At the HSE03 level, a (100)-oriented Fe2Pd8Sb surface [C2/m] (13.3 Å film) shows a magnetic moment per atom of 0.8 μB per atom.
At the HSE06 hybrid DFT level, the neutral point defect V_Zr (next to 4 In and 8 Zr) in HfZr6In [P4/mmm] (32-atom cell) shows a mean density of states in a window of roughly ±0.4 eV centred on E_F of 0.914 states/eV per atom.
At the optB88-vdW level, the neutral point defect V_Mo in a sheet of NbMoSe4 (36-atom cell) shows an E_vac − E_F of 5.5 eV.
According to HSE06 hybrid DFT, a (010)-oriented film of CrRh2 (about 14 Å thick ({10-10} on the underlying hexagonal axes)) has a calculated band gap E_g of 0.0 eV.